Computed values

CsSnClI2 (space group P4/mmm) by PET-OMat-S (machine-learned potential) -> ΔEf -1.25 eV/atom
ordered In0.5Ga0.5Sb (space group P3m1), 4 + 4 superlattice by WC (remark: doubtful: it includes the strain energy of another functional's geometry) -> ΔEf -0.07 eV/atom